When gaseous Ag(CO)⁺ (singlet, cation of: carbonylsilver) is calculated with ωB97X-D3(BJ), the d(Ag–C) is 2.176 angstrom.